When Sn2Ba2Te (R-3m) is calculated with r²SCAN, the modulus of rigidity is 20 GPa and the Young's modulus is 50 GPa.
When FeLi3N2 (Ia-3) is calculated with r²SCAN, the modulus of rigidity is 87 GPa and the Young's modulus is 203 GPa.
When CeKCl3 (Pnma) is calculated with r²SCAN+U, the modulus of rigidity is 12 GPa and the Young's modulus is 29 GPa.
We ran r²SCAN on Ni4MnY (F-43m) and found that its modulus of rigidity is 60 GPa and its Young's modulus is 158 GPa.
We ran r²SCAN on pyrochlore Mn2Y2O7 and found that its modulus of rigidity is 121 GPa and its Young's modulus is 306 GPa.
When OsAlMnO6 (P-42_1m) is calculated with r²SCAN, the modulus of rigidity is 121 GPa and the Young's modulus is 311 GPa.
We ran r²SCAN+U on CrMnGdSrO6 (P2_1) and found that its modulus of rigidity is 106 GPa and its Young's modulus is 267 GPa.
We ran r²SCAN+rVV10 on AuLiSe2 (C2/m) and found that its modulus of rigidity is 15 GPa and its Young's modulus is 41 GPa.
When TiZr2O6 (Fddd) is calculated with r²SCAN, the modulus of rigidity is 46 GPa and the Young's modulus is 127 GPa.
When Ni2Cu3AgGe2S8 (P2) is calculated with r²SCAN, the modulus of rigidity is 29 GPa and the Young's modulus is 78 GPa.
We ran r²SCAN+U on AlFeO3 (C2/m) and found that its modulus of rigidity is 75 GPa and its Young's modulus is 195 GPa.
We ran r²SCAN+rVV10 on PdTeO4 (P2/m) and found that its modulus of rigidity is 36 GPa and its Young's modulus is 92 GPa.
When Cu15Fe3Sc15GaAlTiO38N (P3) is calculated with r²SCAN+U, the modulus of rigidity is 48 GPa and the Young's modulus is 129 GPa.
When Sn2Rb2O3 (R-3m) is calculated with r²SCAN, the modulus of rigidity is 23 GPa and the Young's modulus is 54 GPa.
When BiO2 (C2/c) is calculated with r²SCAN, the modulus of rigidity is 46 GPa and the Young's modulus is 115 GPa.
We ran r²SCAN on SnCoY (Pnma) and found that its modulus of rigidity is 51 GPa and its Young's modulus is 125 GPa.
When PbSn6GeS8 (R3) (no spin) is calculated with r²SCAN+rVV10, the modulus of rigidity is 7.6 GPa and the Young's modulus is 20.7 GPa.
We ran r²SCAN on InVNbTi (P4/mmm) and found that its modulus of rigidity is 54 GPa and its Young's modulus is 141 GPa.
We ran r²SCAN+U on PbFe4V2O12 (R3m) and found that its modulus of rigidity is 45 GPa and its Young's modulus is 122 GPa.
We ran r²SCAN+U on TcFeO3 (P-1) and found that its modulus of rigidity is 57 GPa and its Young's modulus is 153 GPa.
We ran GGA-PBEsol on Al2Mo2Ti3Sc (P-4m2) and found that its modulus of rigidity is 50.5 GPa and its Young's modulus is 136 GPa.
When RuCoY (Imma) is calculated with r²SCAN, the modulus of rigidity is 40 GPa and the Young's modulus is 109 GPa.
When ZnCo2Fe2Nb2Ti (P-4m2) is calculated with r²SCAN, the modulus of rigidity is 84 GPa and the Young's modulus is 215 GPa.
We ran r²SCAN on ordered CoGe0.5Si0.5 (P2_1) and found that its modulus of rigidity is 106 GPa and its Young's modulus is 273 GPa.